Simulation summary

At the r2SCAN meta-GGA level, tetragonal La₂PtZn₄Ga₃ intermetallic in P4̄m2, tetragonal shows a unscreened plasma energy of free electrons of 4.31 eV, a least unscreened plasma energy over polarisations of 4.18 eV, a lowest plasmon of 12.96 eV, a plasmonic quality −ε1/ε2 at 633 nm of 0.15, a sunlight absorbed by an opaque piece of 38 % and a daylight through a 10 nm film of 23 %.
At the r2SCAN meta-GGA level, La12Ni6Ag in Im-3 shows a unscreened plasma energy of free electrons of 2.12 eV, a lowest plasmon of 10.64 eV, a plasmonic quality −ε1/ε2 at 633 nm of 0.47, a sunlight absorbed by an opaque piece of 36 %, a daylight through a 10 nm film of 27 % and a mean interband ε2 from 800 to 2500 nm of 51.
According to r2SCAN meta-GGA, BaMg4Au2 in P42/mnm has a unscreened plasma energy of free electrons of 4.14 eV, a least unscreened plasma energy over polarisations of 3.57 eV, a lowest plasmon of 9.06 eV, a plasmonic quality −ε1/ε2 at 633 nm of 0.79, a sunlight absorbed by an opaque piece of 29 % and a daylight through a 10 nm film of 25 %.
According to r2SCAN+rVV10, tetragonal ordered Tl₂Te₀.₅Se₂.₅ in I4/m, tetragonal has a unscreened plasma energy of free electrons of 3.90 eV, a least unscreened plasma energy over polarisations of 2.99 eV, a lowest plasmon of 13.98 eV, a plasmonic quality −ε1/ε2 at 633 nm of 0.31, a sunlight absorbed by an opaque piece of 38 % and a daylight through a 10 nm film of 24 %.
According to r2SCAN meta-GGA, V2Rh9Al in P4/mmm has a unscreened plasma energy of free electrons of 4.83 eV, a least unscreened plasma energy over polarisations of 3.93 eV, a lowest plasmon of 22.29 eV, a plasmonic quality −ε1/ε2 at 633 nm of 0.28, a sunlight absorbed by an opaque piece of 28 % and a daylight through a 10 nm film of 7 %.
At the r2SCAN meta-GGA level, tetragonal Ca₄PdZn intermetallic in P4/mmm, tetragonal shows a unscreened plasma energy of free electrons of 4.03 eV, a least unscreened plasma energy over polarisations of 3.72 eV, a lowest plasmon of 9.31 eV, a plasmonic quality −ε1/ε2 at 633 nm of 1.4, a sunlight absorbed by an opaque piece of 29 % and a daylight through a 10 nm film of 55 %.
According to r2SCAN meta-GGA, orthorhombic Sc₃Mg₃Ag₂ intermetallic in Pmmm, orthorhombic has a unscreened plasma energy of free electrons of 3.72 eV, a least unscreened plasma energy over polarisations of 3.42 eV, a lowest plasmon of 11.65 eV, a plasmonic quality −ε1/ε2 at 633 nm of 0.30, a sunlight absorbed by an opaque piece of 41 % and a daylight through a 10 nm film of 35 %.
According to r2SCAN meta-GGA, Pd2CuZn3Al3 in P-62m has a unscreened plasma energy of free electrons of 5.92 eV, a least unscreened plasma energy over polarisations of 5.03 eV, a lowest plasmon of 16.13 eV, a plasmonic quality −ε1/ε2 at 633 nm of 0.49, a sunlight absorbed by an opaque piece of 31 % and a daylight through a 10 nm film of 20 %.
At the r2SCAN meta-GGA level, orthorhombic MgPtIn₂ intermetallic in Cmcm, orthorhombic shows a unscreened plasma energy of free electrons of 5.91 eV, a least unscreened plasma energy over polarisations of 4.74 eV, a lowest plasmon of 12.42 eV, a plasmonic quality −ε1/ε2 at 633 nm of 0.11, a sunlight absorbed by an opaque piece of 34 % and a daylight through a 10 nm film of 23 %.
According to r2SCAN meta-GGA, rhombohedral Mg₂TlIn intermetallic in R3̄m, rhombohedral has a unscreened plasma energy of free electrons of 7.82 eV, a least unscreened plasma energy over polarisations of 6.84 eV, a lowest plasmon of 10.98 eV, a plasmonic quality −ε1/ε2 at 633 nm of 0.76, a sunlight absorbed by an opaque piece of 21 % and a daylight through a 10 nm film of 15 %.
According to r2SCAN meta-GGA, hexagonal ScZnSn intermetallic in P6₃/mmc, hexagonal has a unscreened plasma energy of free electrons of 4.09 eV, a least unscreened plasma energy over polarisations of 3.63 eV, a lowest plasmon of 14.22 eV, a plasmonic quality −ε1/ε2 at 633 nm of 0.04, a sunlight absorbed by an opaque piece of 43 % and a daylight through a 10 nm film of 25 %.
At the r2SCAN meta-GGA level, monoclinic SrMg₁₁Al intermetallic in C2/m, monoclinic shows a unscreened plasma energy of free electrons of 4.47 eV, a least unscreened plasma energy over polarisations of 4.05 eV, a lowest plasmon of 10.81 eV, a plasmonic quality −ε1/ε2 at 633 nm of 1.6, a sunlight absorbed by an opaque piece of 18 % and a daylight through a 10 nm film of 22 %.
According to r2SCAN meta-GGA, rhombohedral SrMgAu₄Al₂ intermetallic in R3̄m, rhombohedral has a unscreened plasma energy of free electrons of 5.80 eV, a least unscreened plasma energy over polarisations of 3.56 eV, a lowest plasmon of 11.20 eV, a plasmonic quality −ε1/ε2 at 633 nm of 0.95, a sunlight absorbed by an opaque piece of 26 % and a daylight through a 10 nm film of 28 %.
According to r2SCAN meta-GGA, hexagonal calcium nickel silver boride CaNi₃AgB in P6/mmm, hexagonal has a unscreened plasma energy of free electrons of 3.84 eV, a least unscreened plasma energy over polarisations of 2.81 eV, a lowest plasmon of 8.49 eV, a plasmonic quality −ε1/ε2 at 633 nm of 0.07, a sunlight absorbed by an opaque piece of 40 % and a daylight through a 10 nm film of 25 %.
According to r2SCAN meta-GGA, tetragonal ordered Pd₃In₀.₂₅Ga₀.₇₅ in P4/mmm, tetragonal has a unscreened plasma energy of free electrons of 4.55 eV, a least unscreened plasma energy over polarisations of 4.15 eV, a plasmonic quality −ε1/ε2 at 633 nm of 0.14, a sunlight absorbed by an opaque piece of 37 %, a daylight through a 10 nm film of 16 % and a width of hyperbolic range of 0.00 eV.
According to r2SCAN+rVV10, LaIn2Bi3 in Cmmm has a unscreened plasma energy of free electrons of 3.32 eV, a least unscreened plasma energy over polarisations of 2.75 eV, a lowest plasmon of 11.61 eV, a plasmonic quality −ε1/ε2 at 633 nm of 0.53, a sunlight absorbed by an opaque piece of 30 % and a daylight through a 10 nm film of 18 %.
According to r2SCAN meta-GGA, orthorhombic thorium nickel phosphide ThNi₂P₂ in Pnma, orthorhombic has a unscreened plasma energy of free electrons of 2.69 eV, a least unscreened plasma energy over polarisations of 2.31 eV, a lowest plasmon of 17.45 eV, a sunlight absorbed by an opaque piece of 49 %, a daylight through a 10 nm film of 31 % and a width of hyperbolic range of 0.00 eV.
According to r2SCAN meta-GGA, rhombohedral ordered Mg₀.₅Zn₀.₅Pt₂Ga in R3̄m, rhombohedral has a unscreened plasma energy of free electrons of 6.99 eV, a least unscreened plasma energy over polarisations of 5.94 eV, a lowest plasmon of 18.19 eV, a plasmonic quality −ε1/ε2 at 633 nm of 0.86, a sunlight absorbed by an opaque piece of 31 % and a daylight through a 10 nm film of 46 %.
According to r2SCAN meta-GGA, hexagonal lanthanum niobium boride LaNbB₄ in P6/mmm, hexagonal has a unscreened plasma energy of free electrons of 4.32 eV, a least unscreened plasma energy over polarisations of 3.24 eV, a lowest plasmon of 17.80 eV, a sunlight absorbed by an opaque piece of 43 %, a daylight through a 10 nm film of 20 % and a width of hyperbolic range of 0.00 eV.
According to r2SCAN meta-GGA, rhombohedral Au₃InSn₃ intermetallic in R3̄, rhombohedral has a unscreened plasma energy of free electrons of 4.88 eV, a lowest plasmon of 11.11 eV, a plasmonic quality −ε1/ε2 at 633 nm of 0.93, a sunlight absorbed by an opaque piece of 22 %, a daylight through a 10 nm film of 19 % and a width of hyperbolic range of 0.00 eV.
According to r2SCAN+rVV10, NpPo in R-3m has a unscreened plasma energy of free electrons of 2.56 eV, a least unscreened plasma energy over polarisations of 2.39 eV, a lowest plasmon of 11.06 eV, a sunlight absorbed by an opaque piece of 56 %, a daylight through a 10 nm film of 53 % and a width of hyperbolic range of 0.00 eV.
At the r2SCAN meta-GGA level, CaYbZn4 in Imm2 shows a unscreened plasma energy of free electrons of 3.92 eV, a least unscreened plasma energy over polarisations of 3.63 eV, a lowest plasmon of 12.22 eV, a plasmonic quality −ε1/ε2 at 633 nm of 0.55, a sunlight absorbed by an opaque piece of 31 % and a daylight through a 10 nm film of 26 %.
According to r2SCAN meta-GGA, orthorhombic NbPtAu intermetallic in Cmcm, orthorhombic has a unscreened plasma energy of free electrons of 5.06 eV, a least unscreened plasma energy over polarisations of 3.67 eV, a lowest plasmon of 12.73 eV, a plasmonic quality −ε1/ε2 at 633 nm of 0.25, a sunlight absorbed by an opaque piece of 36 % and a daylight through a 10 nm film of 21 %.
At the r2SCAN meta-GGA level, cubic plutonium lead hydride Pu₃PbH in Pm3̄m, cubic shows a unscreened plasma energy of free electrons of 1.65 eV, a lowest plasmon of 12.10 eV, a sunlight absorbed by an opaque piece of 49 %, a daylight through a 10 nm film of 25 % and a mean interband ε2 from 800 to 2500 nm of 24.